With r²SCAN+rVV10, we obtain for TaNb2Se2S4 [P3m1] a magnetic polarization J of 0.14 T and a P(E_F) of -53 %.
With r²SCAN+U, we obtain for In₃UBr₇ [P1] a magnetic polarization J of 0.059 T.
Calculations on Fe₂IrAl [F4̄3m] with r²SCAN yield a magnetic polarization J of 1.26 T and a P(E_F) of -53 %.
With r²SCAN+U+rVV10, we obtain for CsV₂Cl₈ [C2/m] a magnetic polarization J of 0.10 T and a P(E_F) of 100 %.
Calculations on Li₃CeNp₂Se₆ [C2/m] with r²SCAN yield a magnetic polarization J of 0.35 T.
Calculations on YHfCo₄ [F4̄3m] with r²SCAN yield a magnetic polarization J of 0.51 T and a P(E_F) of -28 %.
With r²SCAN+U+rVV10, we obtain for KSrCu2Cl6 [P-1] a magnetic polarization J of 0.040 T and a P(E_F) of -100 %.
Calculations on CsRb₂PuF₆ [P2₁/c] with r²SCAN+U yield a magnetic polarization J of 0.25 T.
Calculations on Fe₅SiC [Cmc2₁] with r²SCAN yield a magnetic polarization J of 1.83 T and a P(E_F) of -33 %.
Calculations on EuNpO₄ [R3̄m] with r²SCAN yield a magnetic polarization J of 1.19 T and a P(E_F) of 100 %.
Calculations on Rb₂CuVCl₆ [P3̄m1] with r²SCAN+U+rVV10 yield a magnetic polarization J of 0.096 T.
Calculations on Sc₅CoBi₂ [Pbam] with r²SCAN yield a magnetic polarization J of 0.003 T and a P(E_F) of -22 %.